Calculated properties

ordered Sr₀.₅Ca₀.₅O (P4̄m2) by rigid-ion Morse (force field) → energy of mixing from CaO and SrO in the F-43m structure 9.384 meV/atom